Compound  Symmetry  Case  Method  Remark  Result
Sc2O2Se  I4/mmm  neutral O vacancy, 25-atom cell  DFT-PBEsol  -  mean radial displacement of the defect's first coordination shell (positive outward) 0.017 Å; maximum displacement of a host atom from its unrelaxed position 0.096 Å
TaCoSb  F-43m  -  BLYP  doubtful  density of states within about 0.4 eV of the Fermi energy 1.045 states/eV per atom
Al4PN3  -  sheet  RPBE  -  E_f -0.42 eV atom⁻¹
MoSeTe  R3m  nanosheet, thickness of 2 layers  DFT (LDA)  doubtful  ionization potential 4.41 eV